DFT results

Crystal, System, Theory, Remark, Core-level Hf 4f7/2 binding-energy shift (relative to the substrate's own line) [eV]
"amino-functionalized (001) facet of monoclinic-phase HfO2, carrying 3.8 NH2 bridges and 3.8 OH bridges per nm²", "Hf atom (bonded to 4 N, and to O and N of the surface) of intact adsorbed Hf(NMe2)4, areal coverage of 0.95 per square nanometer", PBEsol ΔSCF on r2SCAN+rVV10 geometries, "its lab check passed, but had no case like this; the surface is metastable, as it has a lower form; at best metastable, as a reacted form is lower; less sure for a transition metal in a compound", -0.85